First-principles data

MnAgIn2Se4 (I-42m), Sb substituting for Se (SbSe), 1 of 16 replaced / r²SCAN+rVV10 / near-Fermi-level density of states (DOS, window half-width ≈ 0.4 eV): 0.263 states/eV per atom / spin polarization near the Fermi level: -30.01 % / total spin moment ms of the cell: 18.87 Bohr magnetons / maximum local spin moment: 4.394 Bohr magnetons
RuRh4Al5 (P4/mmm), Ag substituting for Ru (AgRu), 1 of 4 replaced / DFT (r2SCAN) / near-Fermi-level density of states (DOS, window half-width ≈ 0.4 eV): 0.240 states/eV per atom
Hf2GeSb (P63/mmc), Sn substituting for Ge, 1 in 8 / DFT (r2SCAN) / near-Fermi-level density of states (DOS, window half-width ≈ 0.4 eV): 0.435 states/eV per atom
IrCoGa2 (Fm-3m), neutral H at an interstitial site (H_i), supercell of 32 atoms / DFT (r2SCAN) / near-Fermi-level density of states (DOS, window half-width ≈ 0.4 eV): 0.353 states/eV per atom / spin polarization near the Fermi level: 14.83 % / maximum local spin moment: 1.153 Bohr magnetons
V2CoRu (P4/mmm) / DFT (r2SCAN) / near-Fermi-level density of states (DOS, window half-width ≈ 0.4 eV): 0.792 states/eV per atom / spin polarization near the Fermi level: 56.53 % / maximum local spin moment: 1.544 Bohr magnetons
Sr2Ga6Al7Si (P1), pair in the far arrangement / DFT (r2SCAN) / near-Fermi-level density of states (DOS, window half-width ≈ 0.4 eV): 0.254 states/eV per atom / pair interaction energy E_int (negative values indicate attraction): -0.019 eV
Zr3Zn2O (P4132) / DFT (LDA) / near-Fermi-level density of states (DOS, window half-width ≈ 0.4 eV): 0.751 states/eV per atom
CePd2Al7In (Cm) / DFT (PBEsol) / near-Fermi-level density of states (DOS, window half-width ≈ 0.4 eV): 0.999 states/eV per atom / spin polarization near the Fermi level: 39.75 % / maximum local spin moment: 0.564 Bohr magnetons / E_mix (ref. CePd2Al8 and CePd2In8, both C2/m): 23.93 meV/atom
Mn6BGe2 (P-62m) / hybrid DFT (HSE06) / near-Fermi-level density of states (DOS, window half-width ≈ 0.4 eV): 0.318 states/eV per atom / spin polarization near the Fermi level: -47.83 % / maximum local spin moment: 3.667 Bohr magnetons
Hf3Co3Ga (Cmcm), Si substituting for Ga (SiGa), 1 of 6 replaced / HISS / near-Fermi-level density of states (DOS, window half-width ≈ 0.4 eV): 0.494 states/eV per atom
SrCo6S8 (R-3), neutral S vacancy (VS) (4-fold site), supercell of 30 atoms / DFT (r2SCAN) (remark: doubtful: the average over energy may be far from the value at the Fermi level itself, and can even change the other way) / near-Fermi-level density of states (DOS, window half-width ≈ 0.4 eV): 0.638 states/eV per atom
AuAl (Pnma), Zn substituting for Al (ZnAl), dopant: Zn, 6.25% / DFT (PBEsol) / near-Fermi-level density of states (DOS, window half-width ≈ 0.4 eV): 0.236 states/eV per atom
rock-salt tantalum(IV) carbide (Fm-3m), Cu substituting for Ta (CuTa), 1 of 16 replaced / DFT (r2SCAN) / near-Fermi-level density of states (DOS, window half-width ≈ 0.4 eV): 0.317 states/eV per atom
Ba2PtPd3Ga4 (C222), Si substituting for Ga (SiGa) (site 2 of 3), 1 of 12 replaced / r²SCAN-L / near-Fermi-level density of states (DOS, window half-width ≈ 0.4 eV): 0.523 states/eV per atom
MgPdGa (P-6m2), neutral Ga-on-Pd antisite, 36-atom cell / optB88-vdW / near-Fermi-level density of states (DOS, window half-width ≈ 0.4 eV): 0.332 states/eV per atom
covellite copper(II) sulphide, neutral Cu vacancy (VCu) (4-fold site), supercell of 36 atoms / DFT (PBEsol) / near-Fermi-level density of states (DOS, window half-width ≈ 0.4 eV): 0.379 states/eV per atom
Sr2Zn3Al4Si (P-4m2) / HISS / near-Fermi-level density of states (DOS, window half-width ≈ 0.4 eV): 0.265 states/eV per atom
AuCu3-type TbTl3 / PBEsol+U (remark: not the ground state) / near-Fermi-level density of states (DOS, window half-width ≈ 0.4 eV): 2.280 states/eV per atom / spin polarization near the Fermi level: -80.86 % / maximum local spin moment: 6.099 Bohr magnetons
Hf5Ga2N3 (R-3m), neutral Hf vacancy (site 1 of 3), 40-atom cell / GAM / near-Fermi-level density of states (DOS, window half-width ≈ 0.4 eV): 0.359 states/eV per atom
indium monoantimonide-IV (Cmcm) / DFT (PBEsol) / near-Fermi-level density of states (DOS, window half-width ≈ 0.4 eV): 0.380 states/eV per atom
Hf4SiN3 (P63/mmc), neutral He at an interstitial site (He_i), supercell of 64 atoms / DFT (r2SCAN) / near-Fermi-level density of states (DOS, window half-width ≈ 0.4 eV): 0.341 states/eV per atom
Ni3Al2 (Fdd2), Pd substituting for Ni (PdNi) (site 1 of 2), 1 of 18 replaced / BEEF-vdW / near-Fermi-level density of states (DOS, window half-width ≈ 0.4 eV): 0.603 states/eV per atom
CrFeRh14 (P4/mmm) / DFT (r2SCAN) (remark: doubtful) / near-Fermi-level density of states (DOS, window half-width ≈ 0.4 eV): 1.156 states/eV per atom / spin polarization near the Fermi level: 6.89 % / maximum local spin moment: 3.422 Bohr magnetons
Ti6N (P-31m) / DFT (r2SCAN) / near-Fermi-level density of states (DOS, window half-width ≈ 0.4 eV): 0.823 states/eV per atom
TiTa2NbC4 (R3m), neutral Ti-on-Ta antisite (site 2 of 2), 32-atom cell / DFT (r2SCAN) / near-Fermi-level density of states (DOS, window half-width ≈ 0.4 eV): 0.315 states/eV per atom
Fe4Co3Ni (Pmmm) / DFT (r2SCAN) / near-Fermi-level density of states (DOS, window half-width ≈ 0.4 eV): 0.679 states/eV per atom / spin polarization near the Fermi level: -60.29 % / maximum local spin moment: 3.118 Bohr magnetons
WMo2VSe8 (Pmm2), neutral Se vacancy (Vac_Se) (next to 1 Mo and 2 V), supercell of 24 atoms / MS-PBEl / near-Fermi-level density of states (DOS, window half-width ≈ 0.4 eV): 0.241 states/eV per atom / spin polarization near the Fermi level: 18.74 % / total spin moment ms of the cell: 2.012 Bohr magnetons / maximum local spin moment: 1.215 Bohr magnetons
Sc4S3 (Cmmm), neutral S vacancy (VS) (site 1 of 2), supercell of 28 atoms / r²SCAN+D3(BJ) / near-Fermi-level density of states (DOS, window half-width ≈ 0.4 eV): 0.587 states/eV per atom
La4Pd3Ag (Pmm2), Co substituting for Pd (CoPd) (site 1 of 3), 1 of 12 replaced / DFT (r2SCAN) / near-Fermi-level density of states (DOS, window half-width ≈ 0.4 eV): 0.804 states/eV per atom
Ta5VCN5 (P3m1), neutral C vacancy (Vac_C), supercell of 48 atoms / hybrid DFT (HSE06) / near-Fermi-level density of states (DOS, window half-width ≈ 0.4 eV): 0.159 states/eV per atom
Mg2VO4 (Fd-3m) / DFT (r2SCAN) / near-Fermi-level density of states (DOS, window half-width ≈ 0.4 eV): 0.366 states/eV per atom / spin polarization near the Fermi level: 100 % / maximum local spin moment: 1.023 Bohr magnetons
Ta2V3Ni (R-3m) / hybrid DFT (HSE06) / near-Fermi-level density of states (DOS, window half-width ≈ 0.4 eV): 0.817 states/eV per atom